DFT results

With PBEsol ΔSCF on r2SCAN+rVV10 geometries, we obtain for a surface Pt atom (bonded to H and 9 Pt, and to Si of the adsorbate; 0.1 Å above the adsorbate-free surface's top heavy atom) beside reacted SiH3(NiPr2) (split into C6H14NSi (on Pt) and 3 × H (on Pt)) on pristine Pt(111) (surface concentration Γ = 0.94 nm⁻²) (remark: its lab check passed, but had no case like this; other products may be lower) a core-level Pt 4f7/2 binding energy (from the Fermi level, calibrated to one measured line) of 71.37 eV and a core-level Pt 4f7/2 binding-energy shift (relative to the substrate's own line) of 0.30 eV.